DFT results

Calculations on the reaction C3H8(g) → CH(CH3)2* + H* (dissociative adsorption; CH(CH3)2 goes to the In atom and H to the N atom) at two bonded surface atoms (bare In and bare N) on adsorbate-free InN(10-10) (1.61 nm² cell) with RPBE//r2SCAN+rVV10 (remark: not checked against measurements) yield an adsorption energy of the reactant before it reacts (negative values mean binding) of 0.28 eV and a reaction energy with the separated reactants as the zero of energy, to the product of -0.86 eV.
Calculations on the gas-phase protolysis Pt(CH3)(cod)(OH) + H2O → Pt(cod)(OH)2 + CH4 (cod: 1,5-cyclooctadiene) with transition-state theory with Eckart tunneling on PW6B95-D3(BJ)//ωB97X-D3(BJ) (remark: the same calculation in ωB97M-V missed its lab check on rates) yield a decadic logarithm of the reaction rate constant in cm³ per molecule per second at 100 °C in the high-pressure limit of -37.1, a decadic logarithm of the reaction rate constant in cm³ per molecule per second at 200 °C in the high-pressure limit of -32.3, a decadic logarithm of the reaction rate constant in cm³ per molecule per second at 300 °C in the high-pressure limit of -29.1 and a decadic logarithm of the reaction rate constant in cm³ per molecule per second at 400 °C in the high-pressure limit of -26.8.
With r2SCAN on HSE06 geometries, we obtain for a substitutional Fe impurity at the Al site in wurtzite aluminum nitride [P6₃mc, #186] (charge +1, spin 2, about C3v symmetry) a N↑ − N↓ summed over all Al atoms of 0.13 electrons, a N↑ − N↓ summed over all Fe atoms of 3.44 electrons and a N↑ − N↓ summed over all N atoms of 0.43 electrons.
Calculations on interstitial O in amorphous Ga-Zn oxide (Ga:Zn = 1:1) (at a site where it rests at charge 0 as a peroxide ion, with O bonded to Ga at 1.98 Å, Zn at 2.15 Å, and O bonded to Ga at 1.92 Å, Zn at 1.98 Å, Zn at 2.15 Å) with r2SCAN (remark: a learned potential made the glass; not checked against measurements, and a related check on crystals missed; a single hole may be bound too weakly; one site in one model) yield an effective correlation energy U of -0.21 eV.
Calculations on a surface O atom (bonded to Zn and Ga, and to Zr of the adsorbate; 0.5 Å below the adsorbate-free surface's top heavy atom) beside reacted Zr(NEtMe)4 (turned into C12H33N4Zr (with H from the slab, on Ga and O)) on amorphous InGaZnO₄ surface at a coverage of 6.9 OH per nm² (coverage 0.43 per nm²) with r2SCAN on r2SCAN+rVV10 geometries (remark: one small patch, and a learned potential made the glass; the surface is metastable, as it has a lower form; other products may be lower) yield a Bader charge on O in the ground state of -1.30 e and a q_Bader(O) with the core hole (hole charge included) of -0.80 e.
Calculations on TiAl [P4/mmm] (L10 structure, in uniaxial strain normal to (110), lateral lattice held) with r2SCAN yield a lowest vibrational frequency of a small supercell strained 6% in tension (rigid translations removed, imaginary shown as negative) of 2.59 THz and a lowest vibrational frequency of a small supercell strained 9% in tension (rigid translations removed, imaginary shown as negative) of 0.19 THz.
Calculations on vacancy-mediated migration of Al in ruthenium monosilicide [Pm-3m, #221] (on Si's site, paired with a vacancy of Si) with r2SCAN yield a Q_B(Al, TS) from Bader charge analysis of 2.01 e, a μ(Al) at the transition state of 0 μB, a relaxation volume ΔV_rel at the transition state of 1.1 Å3 and a minimum Al-Ru distance at the transition state of 2.28 Å.
Calculations on gas-phase Ta(N(CH₃)₂)5 + H -> Ta(CH₃NCH₂)(N(CH₃)₂)4 + H₂ with ωB97X-D3(BJ) yield a ΔS‡ (298 K, 1 bar, doublet path, vs. separated reactants) of -89.6 J/(mol K) and a ΔE_ZPE (doublet TS minus separated reactants) of -5.8 kJ mol⁻¹.